Crystal; System; Functional; Binding energy of occupied level 1, counted from the highest, with levels of like energy grouped [eV]
gaseous CaBr2; name: calcium dibromide; G0W0@ωB97X-D3(BJ)//ωB97X-D3(BJ); 10.4